Q: What does GGA-PBEsol give for antifluorite Be₂C (remark: without LO-TO splitting)?
A: The highest optical phonon frequency at Γ is 712 cm⁻¹.

Task: estimate the CHGNet 0.3.0 (machine-learned potential) result for rock-salt TaC (Fm-3m) (remark: without LO-TO splitting).
Answer: highest optical phonon frequency at Γ 235 cm⁻¹

Task: estimate the PET-OMAD-S (machine-learned potential) result for PdCdF6 (R-3) (remark: without LO-TO splitting).
Answer: highest optical phonon frequency at Γ 575 cm⁻¹

Q: What does PET-OMat-S (machine-learned potential) give for HfZr₃N₄ (Cmmm) (remark: without LO-TO splitting)?
A: The highest optical phonon frequency at Γ is 490 cm⁻¹.

Q: What does SevenNet-l3i5 (machine-learned potential) give for CdCS₃ (R3̄c) (remark: without LO-TO splitting)?
A: The highest optical phonon frequency at Γ is 782 cm⁻¹.

Q: What does GGA-PBEsol give for Ru₂RhTa (P4/mmm) (remark: without LO-TO splitting)?
A: The highest optical phonon frequency at Γ is 218 cm⁻¹.

Task: estimate the GGA-PBE result for hcp Hf (+4.5% [0001]/[112̄0] shear strain) (remark: without LO-TO splitting).
Answer: highest optical phonon frequency at Γ 102 cm⁻¹

Task: estimate the GGA-PBEsol result for C40 NbSi2 (P6422) (remark: without LO-TO splitting).
Answer: highest optical phonon frequency at Γ 398 cm⁻¹